Relaxed structures from a DFT study of cleavage through a sheet of Ag on Cu sites in the (111) plane of Cu (Fm-3m); 2.01 Ag per nm² or 1 per 9 primitive cells of the plane, neutral cell, cut between atomic planes 2.06 Å apart

They can include metastable forms, forms that only their symmetry keeps from distorting, and reference structures, such as a clean host or a free molecule. Many lattices were held, and may come from another functional. Learned potentials proposed many of the starting structures, and made any amorphous part.

A slab (63 Cu atoms), relaxed in r2SCAN with the first 9 atoms held:
63
Lattice="7.5801 0 0 3.7901 6.5646 0 0 0 24.9" pbc="T T F"
Cu 1.263 0.73 12.439
Cu 3.79 0.73 12.439
Cu 6.317 0.73 12.439
Cu 2.527 2.918 12.439
Cu 5.053 2.918 12.439
Cu 7.58 2.918 12.439
Cu 3.79 5.106 12.439
Cu 6.317 5.106 12.439
Cu 8.843 5.106 12.439
Cu 1.258 0.733 6.289
Cu 3.785 0.733 6.289
Cu 6.311 0.733 6.289
Cu 2.521 2.921 6.289
Cu 5.048 2.921 6.289
Cu 7.575 2.921 6.289
Cu 3.785 5.109 6.289
Cu 6.311 5.109 6.289
Cu 8.838 5.109 6.289
Cu 2.522 1.462 8.333
Cu 5.048 1.462 8.333
Cu 7.575 1.462 8.333
Cu 3.785 3.65 8.333
Cu 6.312 3.65 8.333
Cu 8.838 3.65 8.333
Cu 5.048 5.838 8.333
Cu 7.575 5.838 8.333
Cu 10.102 5.838 8.333
Cu 2.523 0.002 10.383
Cu 5.05 0.002 10.383
Cu 7.577 0.002 10.383
Cu 3.787 2.19 10.383
Cu 6.313 2.19 10.383
Cu 8.84 2.19 10.383
Cu 5.05 4.379 10.383
Cu 7.577 4.379 10.383
Cu 10.103 4.379 10.383
Cu 2.53 1.457 14.496
Cu 5.057 1.457 14.496
Cu 7.583 1.457 14.496
Cu 3.793 3.645 14.496
Cu 6.32 3.645 14.496
Cu 8.847 3.645 14.496
Cu 5.057 5.834 14.496
Cu 7.583 5.834 14.496
Cu 10.11 5.834 14.496
Cu 1.268 2.186 16.545
Cu 3.795 2.186 16.545
Cu 6.322 2.186 16.545
Cu 2.532 4.374 16.545
Cu 5.058 4.374 16.545
Cu 7.585 4.374 16.545
Cu 3.795 6.562 16.545
Cu 6.322 6.562 16.545
Cu 8.848 6.562 16.545
Cu 1.269 0.727 18.589
Cu 3.795 0.727 18.589
Cu 6.322 0.727 18.589
Cu 2.532 2.915 18.589
Cu 5.059 2.915 18.589
Cu 7.585 2.915 18.589
Cu 3.795 5.103 18.589
Cu 6.322 5.103 18.589
Cu 8.849 5.103 18.589

A slab (1 Ag and 62 Cu atoms), relaxed in r2SCAN with the first 9 atoms held:
63
Lattice="7.5801 0 0 3.7901 6.5646 0 0 0 24.9" pbc="T T F"
Cu 1.264 0.73 12.439
Cu 3.791 0.73 12.439
Cu 6.318 0.73 12.439
Cu 2.528 2.918 12.439
Cu 5.054 2.918 12.439
Cu 7.581 2.918 12.439
Cu 3.791 5.106 12.439
Cu 6.318 5.106 12.439
Cu 8.844 5.106 12.439
Cu 1.264 0.73 6.29
Cu 3.791 0.729 6.29
Cu 6.318 0.729 6.29
Cu 2.527 2.918 6.29
Cu 5.054 2.918 6.291
Cu 7.581 2.918 6.29
Cu 3.791 5.106 6.29
Cu 6.318 5.106 6.29
Cu 8.844 5.106 6.289
Cu 2.528 1.459 8.332
Cu 5.054 1.459 8.332
Cu 7.581 1.459 8.332
Cu 3.791 3.647 8.332
Cu 6.318 3.647 8.332
Cu 8.844 3.647 8.332
Cu 5.054 5.835 8.332
Cu 7.581 5.835 8.332
Cu 10.108 5.835 8.332
Cu 0.001 0 10.382
Cu 2.527 0 10.382
Cu 5.054 0 10.382
Cu 1.264 2.188 10.382
Cu 3.791 2.188 10.382
Cu 6.318 2.188 10.382
Cu 2.528 4.377 10.382
Cu 5.054 4.377 10.382
Cu 7.581 4.377 10.382
Cu 2.526 1.458 14.492
Cu 5.054 1.456 14.494
Cu 7.582 1.458 14.492
Cu 3.789 3.649 14.494
Cu 6.32 3.649 14.494
Cu 8.844 3.648 14.501
Cu 5.054 5.837 14.492
Cu 7.582 5.835 14.501
Cu 10.107 5.835 14.501
Cu 0 0 16.545
Cu 2.528 0 16.545
Cu 1.264 2.189 16.545
Cu 3.792 2.189 16.532
Cu 6.317 2.189 16.532
Cu 5.054 4.376 16.532
Cu 7.582 4.377 16.558
Cu 10.106 4.377 16.558
Cu 8.844 6.563 16.558
Cu 1.264 0.73 18.591
Cu 3.77 0.767 18.59
Cu 6.339 0.767 18.59
Cu 2.549 2.881 18.59
Cu 5.054 2.918 18.58
Cu 7.559 2.881 18.59
Cu 3.834 5.106 18.59
Cu 6.275 5.106 18.59
Ag 8.844 5.106 18.904

A periodic cell of the crystal with a sheet of the guest (1 Ag and 62 Cu atoms), relaxed in r2SCAN with its height free:
63
Lattice="7.5801 0 0 3.7901 6.5646 0 -1.2634 0.7294 14.502" pbc="T T T"
Cu 6.316 0.729 1.04
Cu 5.052 2.918 1.039
Cu 7.58 2.918 1.04
Cu 1.265 0.729 1.054
Cu 3.787 0.729 1.054
Cu 2.526 2.888 1.095
Cu 3.815 5.122 1.095
Cu 6.316 5.109 1.054
Cu 8.817 5.121 1.095
Cu 2.525 1.454 3.131
Cu 5.053 1.46 3.112
Cu 7.578 1.46 3.113
Cu 3.792 3.646 3.126
Cu 6.316 3.647 3.112
Cu 8.839 3.646 3.127
Cu 5.057 5.839 3.131
Cu 7.574 5.839 3.131
Cu 10.106 5.84 3.127
Cu 1.262 2.187 5.185
Cu 3.791 2.187 5.183
Cu 6.317 2.188 5.177
Cu 2.527 4.376 5.185
Cu 5.054 4.376 5.183
Cu 7.578 4.376 5.185
Cu 3.79 6.567 5.185
Cu 6.316 6.565 5.191
Cu 8.843 6.567 5.185
Cu 3.789 0.73 7.247
Cu 6.318 0.731 7.245
Cu 2.527 2.916 7.246
Cu 5.054 2.917 7.239
Cu 7.58 2.916 7.245
Cu 3.792 5.106 7.246
Cu 6.316 5.106 7.247
Cu 8.844 5.106 7.245
Cu 1.263 0.729 7.253
Cu 0.002 1.458 9.318
Cu 2.527 1.458 9.318
Cu 5.055 1.463 9.3
Cu 1.265 3.642 9.304
Cu 3.796 3.643 9.299
Cu 6.313 3.643 9.3
Cu 2.532 5.836 9.304
Cu 5.055 5.835 9.318
Cu 7.578 5.836 9.305
Cu 2.554 4.361 11.336
Cu 7.555 4.361 11.336
Cu 8.845 6.594 11.336
Cu 1.264 2.188 11.391
Cu 3.793 2.189 11.377
Cu 6.316 2.189 11.377
Cu 5.054 4.373 11.377
Cu 3.79 6.564 11.391
Cu 6.318 6.564 11.391
Cu 1.263 0.729 13.471
Cu 3.768 0.768 13.466
Cu 6.339 0.768 13.466
Cu 2.549 2.879 13.466
Cu 5.054 2.918 13.461
Cu 7.558 2.879 13.466
Cu 3.835 5.106 13.466
Cu 6.272 5.106 13.466
Ag 8.844 5.106 13.466
